DFT results

1. SiO2(101) (α-cristobalite, 4.9 single silanols/nm²), loss peak (mostly the bend of OH bonded to Si) in the infrared difference spectrum (after less before, reacting groups only, field normal to the surface, 20 cm-1 line width) of the step Zn-O-H* + HfCl4 → Zn-O-HfCl3* + HCl (earlier: ZnMe2 binds at O-H and loses Me as CH4, then H2O replaces the grafted group's Me with OH, releasing CH4), lateral cell size 1.6 nm²: r2SCAN+rVV10 (remark: not checked against measurements; the product may have lower forms) infrared intensity lost (per cell, as that of one line of the same height) 17 km/mol